Calculated properties

The band of the Hf-O stretch of O bonded to three Hf and Mo (mixed with the Mo-O stretch of O bonded to three Hf and Mo; one mode per cell) at the reacting site after the step MoCl5 → MoCl4* + Cl* on bare (-111) surface of monoclinic HfO2 (cell area 1.3 nm²) was studied in DFT (PBEsol) (remark: the product may have lower forms), where its ⟨d⟩ of the stretching bonds equals 2.124 angstrom. The band of the W-F stretch of F bonded to W (the highest in wavenumber of 3 such; one mode per cell) at the reacting site before the step O-WF5* + H2O → O-WF4(OH)* + HF (earlier: WF6 binds at O-H and loses F as HF) on amorphous InGaZnO4 surface model (OH coverage = 6.9 nm⁻²) (cell area 1.2 nm²) was studied in r2SCAN+rVV10 (remark: one small patch, and a learned potential made the glass), where its ⟨d⟩ of the stretching bonds equals 1.863 angstrom and its Cartesian spring constant between the bonded atoms along the internuclear axis equals 24.6 eV/Å². Within DFT (PBEsol), the band of the Si-O stretch of OH bonded to Hf and Si (one mode per cell) at the reacting site after the step O-HfCl3* + glycol → O-HfCl2(OCH2CH2OH)* + HCl (earlier: HfCl4 binds at O-H and loses Cl as HCl) on alpha-cristobalite SiO2 (101) surface carrying 4.9 × 10¹⁴ single silanols/cm² (cell area 1.6 nm²) (remark: another conformer than in r2SCAN+rVV10; the product may have lower forms) is found to have a ⟨d⟩ of the stretching bonds of 1.685 angstrom. The band of the symmetric Ge-H stretch of GeH2 bonded to two Ge (one mode per cell) at the reacting site after the step Ge2H6(g) → Ge2H5* + H* (at neighbouring atoms of two dimers in one row (bare Si and bare Ge)) on Si(001)-2×1 surface without adsorbates (cell area 2.4 nm²) was studied in DFT (PBEsol) (remark: the product may have lower forms), where its ⟨d⟩ of the stretching bonds equals 1.536 angstrom. The band of the C-C stretch of CH3 bonded to C (mixed with the bend of CH bonded to two C and O; rock of CH3 bonded to C; the higher in wavenumber of 2 such; one mode per cell) at the reacting site after the step AlMe2(OiPr) → AlMe(OiPr)* + Me* on clean (110) surface of molybdenum (cell area 1.1 nm²) was studied in rev-vdW-DF2 (remark: the product may have lower forms), where its ⟨d⟩ of the stretching bonds equals 1.515 angstrom. Within DFT (PBEsol), the band of the symmetric Ru-C stretch of CH bonded to two C and Ru (one mode per cell) at the reacting site after the step RuCp2 → C10H9Ru* + H* (RuCp2 dissociates at a C-H bond of a ring) on (2×2)-O/Ru(0001), 0.25 ML in hcp hollow sites (cell area 1.0 nm²) (remark: the product may have lower forms) is found to have a ⟨d⟩ of the stretching bonds of 2.170 angstrom. The band of the Si-N stretch of NH bonded to Hf and Si (mixed with the bend of NH bonded to Hf and Si; one mode per cell) at the reacting site after the step N-H* + HfCl4 → N-HfCl3* + HCl on a-Si3N4 surface (4.3 NH2 nm⁻², 4.3 NH nm⁻²) (cell area 1.2 nm²) was studied in rev-vdW-DF2 (remark: one small patch, and a learned potential made the glass; the product may have lower forms), where its ⟨d⟩ of the stretching bonds equals 1.716 angstrom. Within r2SCAN+rVV10, the band of the antisymmetric Ir-O stretch of O bonded to two Ir and Ru (one mode per cell) at the reacting site after the step RuCp2 → Ru(C5H5)* + C5H5* on Ir(111), with a quarter layer of O in fcc hollows (2×2) (cell area 1.0 nm²) (remark: the product may have lower forms) is found to have a ⟨d⟩ of the stretching bonds of 2.101 angstrom and a Cartesian spring constant between the bonded atoms along the internuclear axis of 4.2 eV/Å².